Within RPBE on r2SCAN geometries, Si migration by the interstitial mechanism in Ta (space group Im-3m) (remark: not checked against measurements) is found to have a solution energy at the highest saddle point, relative to bulk Si of 2.67 eV.
Within RPBE on r2SCAN geometries, diffusion of interstitial sodium in MoSi2 (space group I4/mmm, tetragonal) (remark: not checked against measurements; may not be converged with the cell's size) is found to have a solution energy at the highest saddle point, relative to bulk Na of 9.34 eV.
Within PBEsol on r2SCAN geometries, diffusion of interstitial silicon in TiB2 (space group P6/mmm, hexagonal) (remark: not checked against measurements; may not be converged with the cell's size) is found to have a solution energy at the highest saddle point, relative to bulk Si of 11.28 eV.
Within optB86b-vdW on r2SCAN geometries, Cu migration by the interstitial mechanism in WSi2 (space group I4/mmm) (remark: not checked against measurements; may not be converged with the cell's size) is found to have a solution energy at the highest saddle point, relative to bulk Cu of 6.36 eV.
Within RPBE on r2SCAN geometries, diffusion of interstitial aluminum in ZrB2 (space group P6/mmm, hexagonal) (remark: not checked against measurements; may not be converged with the cell's size; a lower path may be missing) is found to have a solution energy at the highest saddle point, relative to bulk Al of 12.04 eV.
Diffusion of interstitial copper in Nb (space group Im-3m, cubic) was studied in RPBE on r2SCAN geometries (remark: not checked against measurements), where its solution energy at the highest saddle point, relative to bulk Cu equals 2.89 eV.
Cu migration by the interstitial mechanism in Ti (space group P63/mmc) was studied in r2SCAN meta-GGA (remark: not checked against measurements), where its solution energy at the highest saddle point, relative to bulk Cu equals 2.21 eV.